Simulation summary

Ag2ReCl6 [P-31m, #162] | DFT-r2SCAN | density: 4.93 g/cm³ | energy above competing phases: 31 meV/atom | cohesive energy: 3.10 eV/atom